Simulation summary

## Ga2Al2As3Sb (P3m1)
HSE06 results
lowest zone-center optical phonon frequency (negative if imaginary): 45.10 cm⁻¹

## Fe2Ru9Ag (P4/mmm)
PET-OMat-S (machine-learned potential) results
lowest zone-center optical phonon frequency (negative if imaginary): 87.54 cm⁻¹

## Gd3YCd12 (P-6m2)
PET-OMat-S (machine-learned potential) results
lowest zone-center optical phonon frequency (negative if imaginary): 40.64 cm⁻¹

## AgAuNiIn (P3m1)
r2SCAN results
lowest zone-center optical phonon frequency (negative if imaginary): 52.26 cm⁻¹

## Ca2PdGa3Al4 (P-4m2)
HSE06 results
lowest zone-center optical phonon frequency (negative if imaginary): 57.82 cm⁻¹

## PdPt3Ge8 (Pm-3m)
SevenNet-l3i5 (machine-learned potential) results
lowest zone-center optical phonon frequency (negative if imaginary): 57.99 cm⁻¹

## CuBi2F8 (C2/m)
SevenNet-l3i5 (machine-learned potential) results
lowest zone-center optical phonon frequency (negative if imaginary): -119.9 cm⁻¹

## SbO2IF8 (P2_1/c), pressurized to 2 GPa
rVV10 results
lowest zone-center optical phonon frequency (negative if imaginary): 49.33 cm⁻¹

## In3GaTe2S2 (F222)
PBEsol results
lowest zone-center optical phonon frequency (negative if imaginary): -54.57 cm⁻¹

## LiTiCoSn (F-43m)
HSE06 results
lowest zone-center optical phonon frequency (negative if imaginary): 212.2 cm⁻¹

## CaAuHg3 (I4mm)
PBEsol results
lowest zone-center optical phonon frequency (negative if imaginary): 33.72 cm⁻¹

## Ba2HfTaO6 (P4/mmm)
MACE-MPA-0 (machine-learned potential) results
lowest zone-center optical phonon frequency (negative if imaginary): 75.74 cm⁻¹

## GeClF3 (Cmc2_1), pressurized to 4 GPa
r2SCAN+D3(BJ) results
lowest zone-center optical phonon frequency (negative if imaginary): -44.76 cm⁻¹

## C10H12Br2CuN4O2 (P-1), at 1 GPa
rVV10 results
lowest zone-center optical phonon frequency (negative if imaginary): 44.68 cm⁻¹

## UH2O4 (Cmce), +2% biaxial strain in the (100) plane
PBEsol results
lowest zone-center optical phonon frequency (negative if imaginary): 51.91 cm⁻¹
mean electronic dielectric constant ε_∞: 4.227
n_∞ (orientational average): 2.056
measured: unstrained UH2O4 (β, Pbca): refractive index 1.735 (at 589 nm, least principal value)

## Ge (C2/m)
LDA results
lowest zone-center optical phonon frequency (negative if imaginary): 51.65 cm⁻¹